DFT results

Calculations on a Ti_Nb center in lutetium niobium selenide LuNbSe4 (P-6m2) (-1% biaxial strain in the (0001) plane, 1/4 doping) with vdW-DF-cx (remark: doubtful) yield a cell spin magnetic moment of 0.008 μB.